Computed values

According to DFT-PBEsol, Cd at the (11-21)[1-100] symmetric tilt grain boundary of hcp Ti (solute concentration at the boundary of 1 atom/0.74 nm²) (remark: the same calculation in r2SCAN missed its lab check) has a segregation energy from a substitutional site in bulk Ti (negative if bound) (most stable site) of -0.13 eV.